First-principles data

HSE06 predicts that C on Si's site near the interface of SiO2 on 4H-SiC(11-20) (0.9 Å into the 4H-SiC from interface 1, at a site bonded to 3 C + 1 O) (remark: one site in one model; this method missed its lab check) has a C$\bar{1}$3 A$_{iso}$ for the atom with the most unpaired spin in the +1 charge state of 75.3 MHz.